Calculated properties

Compound, System, Theory, Remark, Work function with the adsorbate [eV]
"Ru(0001), with a quarter layer of O in hcp hollows (2×2)", "intact adsorbed SiH2I2, coverage 0.99 per nm²", r2SCAN on r2SCAN+rVV10 geometries, "at best metastable, as a reacted form is lower", 5.81